Simulation summary

r²SCAN on r²SCAN+rVV10 geometries predicts that a surface F atom (bonded to Si, and to Al of the adsorbate; level with the adsorbate-free surface's top heavy atom) beside intact adsorbed AlMe2Cl on β-Si$_3$N$_4$(0001) carrying 6.0 F nm⁻² and 6.0 NH nm⁻² (surface concentration Γ = 0.67 nm⁻²) has a F Bader charge (ground state) of -0.91 e and a QTAIM charge of F in the presence of the core hole, including the hole's charge of -0.11 e. r²SCAN on r²SCAN+rVV10 geometries gives a surface F atom (bonded to Al; accepting an H bond from O; 0.3 Å above the adsorbate-free surface's top heavy atom) beside intact adsorbed H2O2 on a-Al$_2$O$_3$ (7.2 F/nm²) (surface concentration Γ = 0.90 nm⁻²) (remark: one small patch, and a learned potential made the glass; the surface is metastable, as it has a lower form; a bond of the surface opens) a F Bader charge (ground state) of -0.85 e and a QTAIM charge of F in the presence of the core hole, including the hole's charge of -0.01 e. r²SCAN on r²SCAN+rVV10 geometries predicts that an F atom (bonded to Hf of the surface) of intact adsorbed ClF3 on fluorinated monoclinic HfO2(-111), with 18.3 F per nm² (coverage 0.76 per nm²) (remark: the surface is metastable, as it has a lower form; partly dissociated, with a bond stretched by over 18%; a bond of the surface opens) has a F Bader charge (ground state) of -0.62 e, a QTAIM charge of F in the presence of the core hole, including the hole's charge of 0.01 e and a Bader electrons gained by the adsorbate upon core-hole creation (overestimates the charge transfer) of 0.21.